DFT results

formula & system & functional & remark & result \\
\hline
AlN(10-10), with one NH2 on each top Al and one H on each top N, after adsorbing 6.5 HF per nm² & removal of one surface atom as AlF3(g), 0.93 nm² cell & HSE06//r2SCAN+rVV10 & not checked against measurements; an upper bound & removal energy at the easiest site found, with any ligands taken from the surface 3.76 eV \\
Ca-doped polar orthorhombic HfO₂ (Pca2₁) with Ca on 6.25% of cation sites and charge-compensating vacancies on 3.12% of O sites & (111) thin film, +2% epitaxial strain, one Hf₃₀Ca₂O₆₂ SQS supercell, lowest unconstrained path found for ferroelectric switching of 32 f.u. & r2SCAN+rVV10 & - & transition-state cell volume normalised by the number of cation sites 34.09 Å³; calculated band gap (at the transition state) 4.08 eV \\